Q: What does r²SCAN's harmonic phonons, and in part a learned potential's expansion of a structure that it relaxed and DFT didn't give for CaMgSiO<sub>4</sub> olivine?
A: The band gap shift due to zero-point motion, with phonons from r2SCAN is -715 meV, the vibrational correction to the static bandgap at 300 K from r2SCAN lattice dynamics is -860 meV and the dE_g/dT near 300 K (r2SCAN phonons) is -0.959 meV/K.

Task: estimate the r²SCAN's harmonic phonons, and in part a learned potential's expansion of a structure that it relaxed and DFT didn't result for AgScS<sub>2</sub> (P3m1).
Answer: band gap shift due to zero-point motion, with phonons from r2SCAN -101 meV, vibrational correction to the static bandgap at 300 K from r2SCAN lattice dynamics -156 meV and dE_g/dT near 300 K (r2SCAN phonons) -0.300 meV/K

Q: What does r²SCAN's harmonic phonons, and in part a learned potential's expansion of a structure that it relaxed and DFT didn't give for antifluorite Be<sub>2</sub>C?
A: The band gap shift due to zero-point motion, with phonons from r2SCAN is -229 meV, the vibrational correction to the static bandgap at 300 K from r2SCAN lattice dynamics is -240 meV and the dE_g/dT near 300 K (r2SCAN phonons) is -0.113 meV/K.